According to rVV10, C₄H₃F₂N (Pbca) (at 3 GPa) has a mh* (harmonic average over directions) of 1.873 m_e.

At the DFT (PBEsol) level, rubidium dibromoiodate (R3̄m) shows a mh* (harmonic average over directions) of 1.876 m_e.